Calculated properties

## antipolar orthorhombic (Pbca) Hf0.5Zr0.5O2 with uncompensated vacancies on 1.56% of the O sites, clamped to the polar phase's (001) plane at 0% biaxial strain, in its own lowest orientation, one quasi-random Hf16Zr16O63 cell
HSE06 on r²SCAN+rVV10 geometries results
remark: not checked against measurements
calculated energy band gap (counting any defect levels): 2.44 eV

## gaseous Ge(OAc)2, name: bis(acetato)germanium
binary-encounter-Bethe (BEB) theory on Hartree-Fock orbitals with an ωB97M-V threshold results
remark: this method missed its lab check
total electron-impact ionization cross section at the peak: 16.2 Å²

## amorphous indium gallium zinc oxide with an atomic ratio of In:Ga:Zn = 1:1:2, Zn atom (neighbours O at 1.86, 1.98 and 2.02 Å; H at 1.63 Å; nearest metal Ga at 2.90 Å; 1.63 Å from the defect) at interstitial H (charge -1; as H on metal; nearest metals Zn at 1.6 Å, In at 1.9 Å, Ga at 2.5 Å, Ga at 3.0 Å and Ga at 3.4 Å)
r²SCAN ΔSCF results
remark: not checked against measurements; a learned potential made the glass; usually not the lowest form at this charge; includes a lasting rearrangement of the glass; without the cell's charged background, about 0.2 eV higher per unit of positive charge
ΔEB(Zn 2p) with respect to the pristine-film Zn average: -0.17 eV

## cubic Sc2O3 [No. 206], Gd incorporated on the Sc sublattice (GdSc), on the 24d site with 6 O neighbours at a mean 2.12 Å, with the pure elements as reservoirs
rev-vdW-DF2 with HSE06 band edges results
remark: the guest's 4f shell is frozen; not checked against measurements
formation energy ΔEf with the Fermi level at the center of the bandgap: 0.90 eV
stable charge state q at midgap EF: 0.00 e

## orthorhombic (Pca2_1) Hf0.5Zr0.5O2(001) ferroelectric capacitor with O-terminated RuO2(100) electrodes at zero bias, 8 cation planes thick, ordered alloy, rutile RuO2 strained to fit the film, abrupt single-domain model, polarization counted from cubic fluorite, with 1/2 O added for each outermost cation at its top interface, polarized away from the top interface, at the interface that the polarization points toward
r²SCAN+rVV10 results
remark: not checked against measurements; the film became distorted at an interface; the film reconstructed here
areal density of contacts between zirconium in the film and oxygen in the electrode: 6.3 per nm²
minimum Zr(film)–O(electrode) interatomic distance d_min: 2.04 angstrom
average Zr–O contact length (Zr in the film, O in the electrode): 2.23 angstrom
areal density of contacts between hafnium in the film and ruthenium in the electrode: 6.3 per nm²
minimum Hf(film)–Ru(electrode) interatomic distance d_min: 2.69 angstrom
average Hf–Ru contact length (Hf in the film, Ru in the electrode): 3.23 angstrom

## hydroxylated α-Al2O3(0001) surface with 15.3 nm⁻² of bridging OH, reaction O-H* + Sn(tBu)(NMe2)3 → O-Sn(tBu)(NMe2)2* + HNMe2 (first ligand exchange), 1.37 nm² cell
r²SCAN+rVV10 results
TS bond length of the new H-N bond: 1.18 angstrom
TS bond length of the new Sn-O bond: 2.20 angstrom
saddle-point distance R(O···H) of the bond broken in the reaction: 1.32 angstrom
saddle-point distance R(Sn···N) of the bond broken in the reaction: 2.26 angstrom

## amorphous indium gallium zinc oxide with an atomic ratio of In:Ga:Zn = 2:3:1, O atom (bonded to 3 Ga; 3.94 Å from the defect) at interstitial H (charge -1; as H on metal; nearest metals In at 1.9 Å, In at 2.0 Å, Ga at 2.7 Å, In at 3.1 Å and Zn at 3.2 Å)
r²SCAN results
remark: not checked against measurements; a learned potential made the glass; usually not the lowest form at this charge; includes a lasting rearrangement of the glass; without the cell's charged background, about 0.2 eV higher per unit of positive charge; with the core hole its sign may differ
O 1s binding energy shift without final-state effects, relative to the O average in the defect-free film: 0.33 eV
initial-state contribution to the O 1s binding energy shift, referenced to the same atom with no defect present: -0.21 eV

## third transition state in the aqueous cleavage of the Si-Ge bond of SiH-Ge at a corner of a ten-atom cage cut from silicon and capped with H, as on a (111) face, with Si elsewhere (a cluster model of SiGe) by HF2⁻, 3 further explicit waters, etchant at 1 mol/L, associative path; at this point: H transfer
ωB97M-V/SMD//B3LYP-D4 results
WBI(Si–Ge_leaving): 0.05
IAO charge on the central Si atom: 0.71 e
IAO partial charge of the leaving germanium atom: -0.12 e